DFT (r2SCAN) predicts that yttrium iron iridium boride (Y2FeIr4B4) (Fmmm, no. 69) has an electronic density of states N(E_F) with SO coupling of 0.17 per eV per atom and a cohesion energy calculated with SO coupling of 6.43 eV/atom. DFT (r2SCAN) gives LaZnAl intermetallic (C2/m, no. 12) a first-neighbor distance r(Al–Al) of 2.64 Å, a shortest Zn–Al bond length of 2.69 Å and a shortest La–Zn bond length of 3.14 Å. DFT (r2SCAN) predicts that CsNa3(NO3)4 (R32, no. 155) has a m_e* of 2.90 mₑ. DFT (r2SCAN) predicts that Ag5ZnIn (P4/mmm) has an elastic constant C11 of 104 GPa, an elastic constant C12 of 72.8 GPa, an elastic constant C13 of 80.3 GPa, an elastic constant C33 of 107 GPa, an elastic constant C44 of 30.9 GPa and an elastic constant C66 of 10.0 GPa. DFT (r2SCAN) gives Zr5Te4 (I4/m) an ε″ (interband, 3 eV) of 9.1 and an ε″ (interband, 5 eV) of 8.0. DFT (r2SCAN) gives Ag5Au6Al intermetallic (Cmmm, no. 65) an average Bader volume of Ag of 15.8 Å3, an average Bader volume of Au of 19.7 Å3 and an average Bader volume of Al of 8.4 Å3. DFT (r2SCAN) predicts that Zr3CoNiPtAl3 (P-6, no. 174) has an elastic constant C11 of 244 GPa, an elastic constant C12 of 86.4 GPa, an elastic constant C13 of 130 GPa, an elastic constant C33 of 191 GPa and an elastic constant C44 of 104 GPa. DFT (r2SCAN) gives YScAl intermetallic (Cmcm, no. 63) an unscreened intraband plasma energy of 3.23 eV, a lowest unscreened intraband plasma energy over electric-field directions of 2.21 eV, a lowest-energy plasmon of 13.08 eV, a solar absorptivity of the opaque material of 46 %, a T_lum (film thickness 10 nm) of 22 % and a spectral width of the indefinite-permittivity range of 0.00 eV. r2SCAN+U gives Li3Mg2WO6 (C2/m) an E(VB) − E(VB−1) in the spin channel of the valence-band maximum of 2.21 eV. DFT (r2SCAN) predicts that zirconium titanium sulfide (ZrTi2S) (Pnma, no. 62) has an ε″ (interband, 0.5 eV) of 75, an ε″ (interband, 0.75 eV) of 55, an ε″ (interband, 1 eV) of 35, an ε″ (interband, 1.25 eV) of 32, an ε″ (interband, 1.5 eV) of 27 and an ε″ (interband, 2 eV) of 25. r2SCAN+rVV10 gives cesium sodium titanium sulfide (CsNaTiS3) (C2/c, no. 15) a splitting of the top two valence bands of 0.00 eV. DFT (r2SCAN) predicts that CaZnOS (Cmc21) has a hole effective mass along the a axis of 0.29 mₑ, a hole effective mass along the b axis of 1.5 mₑ and a hole effective mass along c of 2.8 mₑ. hybrid DFT (HSE06) gives CaMo(PO4)2 (C2/m, no. 12) a calculated bandgap energy of 2.0 eV. r2SCAN+rVV10 gives C9H6BrNO (C2/c, no. 15) a main component V_zz of the EFG tensor at O of 14.7 ×10²¹ V/m², an asymmetry parameter η of the O EFG tensor of 0.50, an abs(C_Q) for O of 9.07 MHz, a highest O NQR frequency of 2.60 MHz, a main component V_zz of the EFG tensor at N of -8.23 ×10²¹ V/m² and an asymmetry parameter η of the N EFG tensor of 0.15. DFT (r2SCAN) gives yttrium platinum silicide (YPt5Si) (P4/mmm, no. 123) a shear modulus μ of 76.5 GPa, an E-modulus of 204 GPa, a Poisson ratio (ν) of 0.33, a ρ of 15.7 g/cm^3, an inverse volume compressibility of 203 GPa and a universal anisotropy factor A_U of 0.57. DFT (r2SCAN) gives strontium bismuth oxide (Sr4BiO7) (P21, no. 4) a spin splitting between the valence band edges of 0.05 eV and a spin splitting between the conduction band edges of 1.65 eV.